DFT results

HCOOH(a) → COOH(a) + H(a) on the Mo(321) surface with a preadsorbed bromine density of 6.3 atoms/nm², 1.11 nm² cell by rev-vdW-DF2 (remark: this method missed its lab check on clean surfaces' barriers) => intrinsic activation energy of the surface step, from the adsorbed reactant 0.37 eV, reverse barrier referenced to the products adsorbed separately 0.97 eV, change in apparent activation energy relative to the clean surface, both measured from the gas phase 0.92 eV
O diffusion along the Σ9 (111)/(-1-15)[1-10] asymmetric tilt grain boundary in fcc Cu by r²SCAN (remark: this method missed its lab check) => [1-10] diffusion activation energy, migration plus any defect formation 0.21 eV, [11-2] diffusion activation energy, migration plus any defect formation 1.54 eV, activation energy difference relative to bulk diffusion, along the easiest direction -0.38 eV, E_a,gb(min) − E_a,bulk + ΔE_seg -1.21 eV
O/Rh(100), 1.7 O atoms/nm², most stable site by r2SCAN+rVV10 on rescaled rev-vdW-DF2 geometries (remark: the same calculation in rev-vdW-DF2 missed its lab check on pure metals) => reaction energy for H2O(g) → O(ads) + H2(g) (negative if exothermic) 0.14 eV
Si–O bond cleavage in SiF3-OHf(OH)3 (hafnium silicate cluster model) by OH⁻ in aqueous solution, 3 further explicit waters, etchant at 1 mol/L, associative path by PBE0-D3(BJ)/SMD//B3LYP-D4 (remark: this method missed its lab check; the change with temperature is unreliable; the metal has fewer neighbors than in many solids, so may react far more easily than its film; the metal may hold too few waters; forms with a further bridge, which can be much lower, were left out) => log10 of the per-bond transition state theory rate in s⁻¹ at 80 °C in 1 M etchant 5.8
hexagonal lanthanum(III) oxide (P-3m1), C_La center, net spin 1 μB at charge -2 and 2 μB at charge -3, in a metastable form at charge -3 by r²SCAN (remark: it has rearranged away from the named sites; one charge is never the lowest (negative U); the same atoms are lower as another defect; the host itself traps this carrier about as well; this method missed its lab check) => (2-/3-) defect level above the top of the valence band 4.14 eV, (2-/3-) defect level below the bottom of the conduction band 0.09 eV
reaction SiH3-OH + F⁻ (Si–O cleavage, aq), 3 further explicit waters, etchant at 1 mol/L, associative path by PBE0-D3(BJ)/SMD//B3LYP-D4 (remark: this method missed its lab check) => free energy of the product complex with respect to the isolated reactants at 25 °C 80.3 kJ/mol
ordinary Si-Si bond close to the interface of SiO2 with Si0.75Ge0.25(001) coherently strained to Si, 1.5 Å into the Si0.75Ge0.25 from interface 1, total charge 0, reaction: Si-Si + H2O → Si-OH + H-Si by r2SCAN+rVV10 (remark: one path at one site in one model; a route with other bond changes is lower; HSE06 and r2SCAN have different tops; not checked against measurements) => energy of the transition state with respect to the neutral site plus free H2O 2.84 eV
tetragonal dizirconium silicide (I4/mcm), zirconium atoms randomly occupying silicon lattice sites, 6.2 per 100 lattice sites, or 19% of the Si sites by PBEsol => d_min(Si–Si) 2.51 Å, minimum Si–Zr nearest-neighbor distance 2.67 Å, d_min(Zr–Zr) 2.76 Å